Pb3Si2GeC6 in P31m by PET-MAD-S 1.6+D3(BJ) (machine-learned potential) → enthalpy of formation 0.90 eV per atom
SnS in Pnma by PBEsol → theoretical E_g 0.60 eV [expt.: band gap 1.09 eV (orthorhombic, 300 K)]
WS2 in P6_3/mmc by MACE-MPA-0 (machine-learned potential) (remark: doubtful: it includes the strain energy of another functional's geometry) → enthalpy of formation -0.80 eV per atom [expt.: formation enthalpy -62 kcal/mol, or -0.896 eV/atom (298 K)]
Mg2ZnO3 (010) surface in Immm, 4.2 Å thick layer by PBEsol → IP 5.06 eV
monoclinic ZrO2 in P21/c, (001) surface, 7.8 Å film by HSE06@PBE → IP 8.37 eV
monoclinic HfO2, point defect N_O (4-fold site), 12.5% N-doped by PBEsol → net spin magnetization integrated over the cell 1 Bohr magnetons, maximum local spin moment 0.240 Bohr magnetons
C15 YAl2, point defect Pb_Al, 1 out of 16 by PBE → density of states N(E) averaged over approximately E_F ± 0.4 eV 0.465 states/eV per atom
NiSi2 in Fm-3m, (111) surface, 9.3 Å film by r2SCAN → density of states N(E) averaged over approximately E_F ± 0.2 eV 0.270 states/eV per atom